With r2SCAN0, we obtain for Ca24Mg7SnO32 (Fmmm, no. 69) a crystal density of 3.57 g/cc and an E_hull (compound itself excluded from the hull) of 119 meV per atom. As measured, Rh (Fm-3m) has a density of 12500 kg/m³ (293 K) and a cohesive energy of 138 kcal/mol (heat of atomization). With r²SCAN, we obtain for Rh (Fm-3m) a crystal density of 12.45 g/cc, an E_hull (compound itself excluded from the hull) of 1 meV per atom, a cohesive energy (E_coh) of 5.42 eV per atom and a density of states at the Fermi level of 1.24 per eV per atom. With r²SCAN, we obtain for ZrWSi (Pnma, no. 62) a crystal density of 9.97 g/cc, an E_hull (compound itself excluded from the hull) of -26 meV per atom, a cohesive energy (E_coh) of 6.79 eV per atom and a density of states at the Fermi level of 0.36 per eV per atom. With r²SCAN, we obtain for Y2Sc6O (I4/mmm, no. 139) a crystal density of 3.59 g/cc, an E_hull (compound itself excluded from the hull) of 112 meV per atom, a cohesive energy (E_coh) of 4.52 eV per atom and a density of states at the Fermi level of 1.21 per eV per atom.